Calculations on a Ga atom (bonded to 4 O; to 5 O without the defect; 3.74 Å from the defect) at an O vacancy holding one H (charge +1; as H on metal; the missing O was bonded to 2 Ga and 2 Zn; nearest metals Zn at 1.6 Å, Zn at 2.2 Å, Ga at 2.3 Å, Ga at 2.6 Å and Ga at 3.5 Å) in amorphous InGaZnO4 cooled from the melt at 3 K/ps with r²SCAN (remark: not checked against measurements; a learned potential made the glass; without the cell's charged background, about 0.2 eV higher per unit of positive charge; with the core hole its sign may differ) yield an initial-state chemical shift of the Ga 1s binding energy from its mean in the defect-free film of -0.10 eV and a ΔEB(Ga 1s, initial state) with respect to the same site in the defect-free cell of -0.14 eV.